DFT results

DFT-r2SCAN predicts that an O atom (bonded to 2 In, 1 Ga and 1 Zn; 2.46 Å from the defect) at an O vacancy (charge +2; the missing O was bonded to 2 In and 2 Zn; nearest metals In at 2.4 Å, Zn at 2.4 Å, In at 2.4 Å, Zn at 2.5 Å and Zn at 3.2 Å) in a-InGaZnO4 (cooling rate 270 K/ps) (remark: not checked against measurements; a learned potential made the glass; without the cell's charged background, about 0.2 eV higher per unit of positive charge; with the core hole its sign may differ) has an initial-state ΔBE(O 1s) vs. the O mean in the defect-free film of 0.60 eV and an initial-state O 1s core-level shift (CLS) from the same atom's binding energy in the pristine structure of 0.61 eV.